First-principles data

r2SCAN run on BaCoZnGa2 (P4/mmm, tetragonal) finished: average volume per atom = 20.7 Å³ per atom
r2SCAN run on Sr2Ca2Ga3 (C2/m) finished: average volume per atom = 30.7 Å³ per atom
r2SCAN run on RbK3F4 (Cmmm, orthorhombic) finished: average volume per atom = 19.7 Å³ per atom
r2SCAN+U run on CsK2NpO4 (C2/m, monoclinic) finished: average volume per atom = 20.2 Å³ per atom